Simulation summary

Crystal	Case	Method	Remark	Result
the hcp Ru(0001) / 7 atomic planes of N-terminated WC-type TaN(0001) / hcp Ru(0001) junction	listed from the bottom up, matched at 16:13:16 surface cells, strained by up to 1.4%, each crystal's close-packed rows turned from the last one's by 14° then 14°	PBEsol + Landauer transport	the same calculation in r2SCAN missed its lab check on sharp joins of pure metals; an idealized interface	RA product 8.56 fΩ m²; R̄ 93.5 %; Landauer conductance per unit area 0.1092 ×10¹⁵ S/m²
(1 1 10)[1-10] symmetric tilt grain boundary in C11b WSi₂	-	PBEsol + Landauer transport	the same calculation in r2SCAN missed its lab check on pure metals' clean boundaries; sensitive to the cell, as the crystal has few channels	RA product 7.75 fΩ m²; R̄ 55.8 %; Landauer conductance per unit area 0.07200 ×10¹⁵ S/m²
CsCl-structured RuAl(110) on both sides of 7.9 Si atoms per square nanometre	lower layer first, close-packed rows parallel	r2SCAN + Landauer transport	this method missed its lab check on sharp joins of pure metals; an idealized interface; it has moments that may be an artifact	RA product 1.66 fΩ m²; R̄ 69.3 %; Landauer conductance per unit area 0.4167 ×10¹⁵ S/m²
the Al-terminated θ-CuAl2(110) / 7 atomic planes of N-terminated rock-salt TaN(111) / Al-terminated θ-CuAl2(110) junction	listed from the bottom up, matched at 3:7:3 surface cells, strained by up to 2.1%, each crystal's close-packed rows turned from the last one's by 17° then 17°	LAK + Landauer transport	the same calculation in r2SCAN missed its lab check on sharp joins of pure metals; an idealized interface; may not be converged	RA product 8.82 fΩ m²; R̄ 88.6 %; Landauer conductance per unit area 0.1005 ×10¹⁵ S/m²
θ-CuAl₂ grain boundary (asymmetric, 60°, planes (-3 3 -4)/(0 3 -1))	-	r2SCAN + Landauer transport	this method missed its lab check on pure metals' clean boundaries	RA product 0.541 fΩ m²; electron reflection coefficient R (mean), (-3 3 -4) side incidence 35.5 %; electron reflection coefficient R (mean), (0 3 -1) side incidence 32.8 %; Landauer conductance per unit area 0.6321 ×10¹⁵ S/m²
(21-32) twin boundary in WC-type WC	-	LAK + Landauer transport	the same calculation in r2SCAN missed its lab check on pure metals' clean boundaries	RA product 10.1 fΩ m²; R̄ 67.9 %; Landauer conductance per unit area 0.06742 ×10¹⁵ S/m²
fcc Ir(111) / Si-terminated fluorite CoSi2(111) junction	listed bottom to top, common cell with 13:7 surface unit cells, peak strain 0.7%, successive crystals' close-packed directions rotated 5°	PBEsol + Landauer transport	the same calculation in r2SCAN missed its lab check on sharp joins of pure metals; an idealized interface	RA product 1.38 fΩ m²; average electron reflection coefficient, incident from the bottom Ir 76.4 %; mean reflection probability, electrons incident from upper CoSi₂ 46.5 %; Landauer conductance per unit area 0.4450 ×10¹⁵ S/m²
rock-salt TiC(001) / bcc Mo(110) junction	listed bottom to top, common cell with 5:7 surface unit cells, peak strain 1.5%, successive crystals' close-packed directions rotated 9°	r2SCAN + Landauer transport	this method missed its lab check on sharp joins of pure metals; an idealized interface	RA product 6.64 fΩ m²; average reflection probability for electrons incident from the lower TiC 61.4 %; average probability that an electron coming from the upper Mo is reflected 90.3 %; Landauer conductance per unit area 0.1143 ×10¹⁵ S/m²
Σ73 (981)[-111] symmetric tilt grain boundary in bcc W	-	r2SCAN + Landauer transport	this method missed its lab check	RA product 0.853 fΩ m²; R̄ 40.8 %; Landauer conductance per unit area 0.4783 ×10¹⁵ S/m²
Σ87 (11 -7 2)[11-2] symmetric tilt grain boundary in bcc Ta	-	PBEsol with spin–orbit coupling + Landauer transport	the same calculation in r2SCAN missed its lab check; may depend on the cell's size	RA product 0.729 fΩ m²; R̄ 56.2 %; Landauer conductance per unit area 0.7711 ×10¹⁵ S/m²
Mo2N (fcc metal with ordered N in half of its octahedral holes)(001) / fcc Cu(111) junction	listed bottom to top, common cell with 3:10 surface unit cells, peak strain 1.5%, successive crystals' close-packed directions rotated 14°	r2SCAN + Landauer transport	this method missed its lab check on sharp joins of pure metals; an idealized interface; may not be converged	RA product 2.58 fΩ m²; average reflection probability for electrons incident from the lower Mo₂N 66.4 %; average probability that an electron coming from the upper Cu is reflected 75.5 %; Landauer conductance per unit area 0.2750 ×10¹⁵ S/m²
the fcc Cu(111) / Ir2Si-terminated MnP-type IrSi(101) junction	listed from the bottom up, matched at 10:2 surface cells, strained by up to 2.2%, each crystal's close-packed rows turned from the last one's by 7°	LAK + Landauer transport	the same calculation in r2SCAN missed its lab check on sharp joins of pure metals; an idealized interface	RA product 3.90 fΩ m²; average electron reflection coefficient, incident from the bottom Cu 85.2 %; mean reflection probability, electrons incident from upper IrSi 43.6 %; Landauer conductance per unit area 0.1651 ×10¹⁵ S/m²
the fcc Rh(111) / D022 Al3Ti(112) junction	listed from the bottom up, matched at 13:3 surface cells, strained by up to 2.2%, each crystal's close-packed rows turned from the last one's by 21°	PBEsol + Landauer transport	the same calculation in r2SCAN missed its lab check on sharp joins of pure metals; an idealized interface	RA product 1.44 fΩ m²; average electron reflection coefficient, incident from the bottom Rh 82.8 %; mean reflection probability, electrons incident from upper Al₃Ti 26.2 %; Landauer conductance per unit area 0.3785 ×10¹⁵ S/m²
asymmetric 40.5° grain boundary (5 -14 3)/(-5 -13 6) (Σ23) in CsCl-type OsAl	-	r2SCAN + Landauer transport	this method missed its lab check on pure metals' clean boundaries; a lower structure may exist; a form of nearly equal energy has another resistance	RA product 1.44 fΩ m²; electron reflection coefficient R (mean), (5 -14 3) side incidence 65.5 %; electron reflection coefficient R (mean), (-5 -13 6) side incidence 66.2 %; Landauer conductance per unit area 0.4565 ×10¹⁵ S/m²
the asymmetric 25.9° tilt grain boundary about [111], (-9 16 -7)/(-1 1 0) in fcc Ir	-	PBEsol + Landauer transport	the same calculation in r2SCAN missed its lab check	RA product 0.622 fΩ m²; electron reflection coefficient R (mean), (-9 16 -7) side incidence 55.1 %; electron reflection coefficient R (mean), (-1 1 0) side incidence 56.1 %; Landauer conductance per unit area 0.8946 ×10¹⁵ S/m²
contact between (111)-oriented fcc Au and (0001)-oriented hcp Ru	listed bottom to top, common cell with 13:16 surface unit cells, peak strain 1.4%, successive crystals' close-packed directions rotated 14°	LAK + Landauer transport	the same calculation in r2SCAN missed its lab check; an idealized interface	RA product 1.37 fΩ m²; average electron reflection coefficient, incident from the bottom Au 47.9 %; average probability that an electron coming from the upper Ru is reflected 73.9 %; Landauer conductance per unit area 0.4460 ×10¹⁵ S/m²
Σ13 (320)[001] symmetric tilt grain boundary in rock-salt HfN	-	PBEsol + Landauer transport	the same calculation in r2SCAN missed its lab check on pure metals' clean boundaries	RA product 0.985 fΩ m²; R̄ 53.1 %; Landauer conductance per unit area 0.5390 ×10¹⁵ S/m²
the B20 CoSi(001) / 7.8 C atoms per nm² / B20 CoSi(001) junction	listed from the bottom up, close-packed rows parallel	r2SCAN + Landauer transport	this method missed its lab check on sharp joins of pure metals; an idealized interface; sensitive to the cell, as the crystal has few channels; a lower structure may exist	RA product 48.7 fΩ m²; R̄ 76.2 %; Landauer conductance per unit area 0.01565 ×10¹⁵ S/m²
asymmetric 35.4° grain boundary (1 -4 1)/(-11 -4 5) (Σ27) in fcc Au	-	r2SCAN + Landauer transport	this method missed its lab check; a form of nearly equal energy has another resistance	RA product 0.223 fΩ m²; electron reflection coefficient R (mean), (1 -4 1) side incidence 16.7 %; electron reflection coefficient R (mean), (-11 -4 5) side incidence 16.1 %; Landauer conductance per unit area 0.7350 ×10¹⁵ S/m²
the fcc Cu(111) / bcc W(110) junction	listed from the bottom up, matched at 9:7 surface cells, strained by up to 1.3%, each crystal's close-packed rows turned from the last one's by 7°	r2SCAN + Landauer transport	this method missed its lab check; an idealized interface	RA product 3.02 fΩ m²; average electron reflection coefficient, incident from the bottom Cu 78.1 %; average probability that an electron coming from the upper W is reflected 69.6 %; Landauer conductance per unit area 0.2441 ×10¹⁵ S/m²
hcp Ti (21-34) twin boundary	-	PBEsol + Landauer transport	the same calculation in r2SCAN missed its lab check; its magnetic state is unsure	RA product 1.97 fΩ m²; R̄ 56.4 %; Landauer conductance per unit area 0.2868 ×10¹⁵ S/m²
bcc Mo(110) / 3 atomic planes of Ta-terminated rock-salt TaN(111) / CsCl-type NiAl(110) junction	layers given from bottom to top, coincidence supercell of 6:5:4 surface cells, strain ≤ 3.6%, close-packed directions rotated by 19° then 25° from one crystal to the next	LAK + Landauer transport	the same calculation in r2SCAN missed its lab check on sharp joins of pure metals; an idealized interface	RA product 2.18 fΩ m²; average electron reflection coefficient, incident from the bottom Mo 70.3 %; mean reflection probability, electrons incident from upper NiAl 69.6 %; Landauer conductance per unit area 0.3213 ×10¹⁵ S/m²
Σ67 (972)[-111] symmetric tilt grain boundary in bcc Mo	-	r2SCAN + Landauer transport	this method missed its lab check; may not be converged	RA product 0.768 fΩ m²; R̄ 47.5 %; Landauer conductance per unit area 0.6185 ×10¹⁵ S/m²
the fcc Cu(111) / D019 Al3Y(0001) junction	listed from the bottom up, matched at 19:3 surface cells, strained by up to 0.5%, each crystal's close-packed rows turned from the last one's by 7°	r2SCAN + Landauer transport	this method missed its lab check on sharp joins of pure metals; an idealized interface	RA product 1.12 fΩ m²; average electron reflection coefficient, incident from the bottom Cu 63.9 %; mean reflection probability, electrons incident from upper Al₃Y 26.8 %; Landauer conductance per unit area 0.4038 ×10¹⁵ S/m²